{"formula": "In-site Cu near the a-HfO2/a-In2O3 interface", "case": "3.2 Å deep in a-In2O3, measured from interface 1", "xc": "HISS", "remark": "one site in one model; the glass itself may hold the carrier; includes a wider rearrangement of the stack; involves a charge at which the stack's own anions bond to each other", "E_t − E_v (+4/+3), a-In2O3 [eV]": 0.78, "E_t − E_v (+2/0), a-In2O3 [eV]": 2.03, "E_t − E_v (+1/-1), a-In2O3 [eV]": 2.00}